{"compound": "Ga(OH)3", "space_group": "R-3", "method": "r2SCAN + spin-orbit coupling", "electronic band gap at the r2SCAN+SOC level [eV]": 4.92}
{"compound": "K2Li14Pb3O14", "space_group": "Immm, #71", "method": "r2SCAN + spin-orbit coupling", "electronic band gap at the r2SCAN+SOC level [eV]": 2.57}
{"compound": "Ba2NbN3", "space_group": "C2/c, #15", "method": "r2SCAN + spin-orbit coupling", "electronic band gap at the r2SCAN+SOC level [eV]": 2.32}
{"compound": "NaSc2PaS6", "space_group": "R3, #146", "method": "r2SCAN + spin-orbit coupling", "electronic band gap at the r2SCAN+SOC level [eV]": 1.98}
{"compound": "KZn4(BO3)3", "space_group": "P2/c, #13", "method": "r2SCAN + spin-orbit coupling", "electronic band gap at the r2SCAN+SOC level [eV]": 3.43}
{"compound": "Y(ClO4)3", "space_group": "P63/m, #176", "method": "r2SCAN + spin-orbit coupling", "electronic band gap at the r2SCAN+SOC level [eV]": 6.01}
{"compound": "ScMgRhSn", "space_group": "F-43m", "method": "r2SCAN + spin-orbit coupling", "electronic band gap at the r2SCAN+SOC level [eV]": 0.42}
{"compound": "Na4Be(NH2)6", "space_group": "Fdd2, #43", "method": "r2SCAN + spin-orbit coupling", "electronic band gap at the r2SCAN+SOC level [eV]": 2.76}
{"compound": "C13H12N2O2", "space_group": "P-1, #2", "method": "r2SCAN + spin-orbit coupling", "electronic band gap at the r2SCAN+SOC level [eV]": 2.51}
{"compound": "Bi2MgSnO6", "space_group": "P21/c", "method": "r2SCAN + spin-orbit coupling", "electronic band gap at the r2SCAN+SOC level [eV]": 2.85}
{"compound": "MgCl2·H2O", "space_group": "Pnma, #62", "method": "r2SCAN + spin-orbit coupling", "electronic band gap at the r2SCAN+SOC level [eV]": 6.37}
{"compound": "RbNaZrCl6", "space_group": "P-31c, #163", "method": "r2SCAN + spin-orbit coupling", "electronic band gap at the r2SCAN+SOC level [eV]": 4.25}
{"compound": "TeSe2", "space_group": "P21, #4", "method": "r2SCAN + spin-orbit coupling", "electronic band gap at the r2SCAN+SOC level [eV]": 0.87}
{"compound": "BiScMoO6", "space_group": "P-31c", "method": "r2SCAN + spin-orbit coupling", "electronic band gap at the r2SCAN+SOC level [eV]": 0.94}
{"compound": "RbAgHfS3", "space_group": "P21/m, #11", "method": "r2SCAN + spin-orbit coupling", "electronic band gap at the r2SCAN+SOC level [eV]": 1.26}
{"compound": "C12H14Cl2N2", "space_group": "Pnnm", "method": "r2SCAN + spin-orbit coupling", "electronic band gap at the r2SCAN+SOC level [eV]": 2.07}
{"compound": "K2Hg(SeO3)2", "space_group": "R-3m", "method": "r2SCAN + spin-orbit coupling", "electronic band gap at the r2SCAN+SOC level [eV]": 2.59}
{"compound": "CsRb(BH4)2", "space_group": "R-3m, #166", "method": "r2SCAN + spin-orbit coupling", "electronic band gap at the r2SCAN+SOC level [eV]": 6.04}
{"compound": "C4H10Cl2N6O4Zn", "space_group": "P21/c, #14", "method": "r2SCAN + spin-orbit coupling", "electronic band gap at the r2SCAN+SOC level [eV]": 5.04}
{"compound": "Nb2Ir2GaSb", "space_group": "I-42d, #122", "method": "r2SCAN + spin-orbit coupling", "electronic band gap at the r2SCAN+SOC level [eV]": 0.53}
{"compound": "C2H5NO", "space_group": "R3c, #161", "method": "r2SCAN + spin-orbit coupling", "electronic band gap at the r2SCAN+SOC level [eV]": 5.39}
{"compound": "LaBiO3", "space_group": "R3c", "method": "r2SCAN + spin-orbit coupling", "electronic band gap at the r2SCAN+SOC level [eV]": 3.23}
{"compound": "Ba5Re3O15(NO3)", "space_group": "P63cm, #185", "method": "r2SCAN + spin-orbit coupling", "electronic band gap at the r2SCAN+SOC level [eV]": 2.78}
{"compound": "SrNiF6", "space_group": "R-3", "method": "r2SCAN + spin-orbit coupling", "electronic band gap at the r2SCAN+SOC level [eV]": 2.40}
{"compound": "KLuO2", "space_group": "R-3m", "method": "r2SCAN + spin-orbit coupling", "electronic band gap at the r2SCAN+SOC level [eV]": 4.04}
{"compound": "C6H11N2O4P", "space_group": "C2221, #20", "method": "r2SCAN + spin-orbit coupling", "electronic band gap at the r2SCAN+SOC level [eV]": 5.08}
{"compound": "AgMgF3", "space_group": "R-3c, #167", "method": "r2SCAN + spin-orbit coupling", "electronic band gap at the r2SCAN+SOC level [eV]": 2.63}
{"compound": "CeVO4Cl", "space_group": "C2/m, #12", "method": "r2SCAN + spin-orbit coupling", "electronic band gap at the r2SCAN+SOC level [eV]": 1.27}
{"compound": "BaZrSiO5", "space_group": "C2/c", "method": "r2SCAN + spin-orbit coupling", "electronic band gap at the r2SCAN+SOC level [eV]": 4.54}
{"compound": "ZrAs8O18", "space_group": "C2/c, #15", "method": "r2SCAN + spin-orbit coupling", "electronic band gap at the r2SCAN+SOC level [eV]": 3.90}
{"compound": "CsKLiBr3", "space_group": "Cmcm, #63", "method": "r2SCAN + spin-orbit coupling", "electronic band gap at the r2SCAN+SOC level [eV]": 5.01}
{"compound": "KRaBiTeO6", "space_group": "P4/nmm", "method": "r2SCAN + spin-orbit coupling", "electronic band gap at the r2SCAN+SOC level [eV]": 1.81}